{"compound": "Hf2Zr3AlSi2N", "space_group": "C2/c", "method": "r²SCAN", "rigidity modulus [GPa]": 99, "Young's modulus [GPa]": 243}
{"compound": "LiLaAlSbO6", "space_group": "P312", "system": "temperature: 300, grain: 20, mass of: Li, mass: 1.0", "method": "Boltzmann equation in r²SCAN, with Li's mass set to 1", "share of κ_lat due to interband phonon tunnelling at room temperature (r2SCAN, Boltzmann equation, mass substitution on one element) [%]": 6.21, "four-phonon contribution to the total scattering rate of heat-carrying phonons at room temperature with one element's mass modified (BTE, r2SCAN) [%]": 6.4, "phonon mean free path at 50% cumulative lattice thermal conductivity at room temperature (BTE, r2SCAN, one element's mass changed) [nm]": 12.8, "a-axis lattice thermal conductivity κ_lat at room temperature with mass substitution on one element (r2SCAN, phonon BTE) [W/(m K)]": 4.73, "κL along b at room temperature (r2SCAN, phonon BTE, modified mass for one element) [W/(m K)]": 4.73, "c-axis lattice thermal conductivity at room temperature from the Boltzmann transport equation in r2SCAN with the atomic mass of one element altered [W/(m K)]": 5.16}